At the HSE06 hybrid DFT level, Cu substituting for Cd in CdZnGeO4 [Cmcm] (1 in 4) shows a lattice parameter along the a axis of 6.006 Å, a b of 9.079 Å, a c-axis length of 6.292 Å, an average distance from the impurity site to the 6 nearest atoms of 2.202 Å and an atomic volume change ΔΩ/Ω_0 of -2.663 %.
According to r2SCAN meta-GGA, Ga4NAs3 [Amm2, #38] has a lattice parameter along the a axis of 3.814 Å, a b of 7.641 Å and a c-axis length of 10.77 Å.